According to HSE06, Mg3WN4 (I4/mmm) has a theoretical band gap of 0.0 eV.
At the r2SCAN+rVV10 level, Ca5Cu2O4Cl6 (I4/mmm) shows a theoretical band gap of 0.7 eV.
According to r2SCAN+rVV10, MnGeP2 (I-42d) has a volume of 20 Å³/atom.
According to r²SCAN, K2PdSb2 (Cmcm) (no spin) has a volume of 33 Å³/atom.
At the r²SCAN level, YCuZnP2 (P3m1) shows a volume of 18 Å³/atom.
According to HSE06, Rb2Pt (P63/mmc) has a theoretical band gap of 2.1 eV.
At the r²SCAN level, Rb3ScF6 (R-3) shows a net magnetic moment of 0.0 μB/atom.
At the r2SCAN+rVV10 level, K4CrAsP2 (I4/m) shows a density of 2.63 g/cm³, a cohesive energy of 2.66 eV/atom and a states at Fermi level of 0.499 per eV per atom.
At the G₀W₀@r2SCAN level, Cs5Rb3Pt4 (Pm) (start: r²SCAN) shows a least direct gap by G0W0 from r2SCAN of 2.81 eV and an excess of the least direct gap over the band gap by G0W0 from r2SCAN of 0.04 eV.
At the r²SCAN level, Fe3AlC (R-3m) shows a density of 6.18 g/cm³, an energy above competing phases of 114 meV/atom, a cohesive energy of 5.07 eV/atom and a states at Fermi level of 0.64 per eV per atom.
According to r²SCAN, BaHg3Tl (I-4m2) has a net magnetic moment of 0.0 μB/atom.
According to r²SCAN, KMnO2 (I-42d) has a density of 3.62 g/cm³, an energy above competing phases of 119 meV/atom and a cohesive energy of 4.32 eV/atom.